First-principles data

crystal & symmetry & system & method & result \\
\hline
B19 MoIr & - & +2% biaxial strain in the (001) plane, other dimensions held & HSE06 & DOS near EF (about ±0.2 eV) 0.535 states/eV per atom; average electron speed at the Fermi level 6.547 10⁵ m/s; strain energy 29.70 meV/atom; mean in-plane stress σ∥ (positive = tensile) 15.63 GPa \\
Nb2NiSi2 & P4/mbm & - & LDA & DOS near EF (about ±0.2 eV) 0.573 states/eV per atom \\
RbCu4P3 & R-3m & - & LDA & DOS near EF (about ±0.2 eV) 0.447 states/eV per atom \\
CaMgZn2Al & I-4m2 & +0.75% biaxial strain in the (001) plane & r²SCAN+D3(BJ)-ATM & DOS near EF (about ±0.2 eV) 0.456 states/eV per atom; strain energy 0.602 meV/atom; mean in-plane stress σ∥ (positive = tensile) 0.586 GPa \\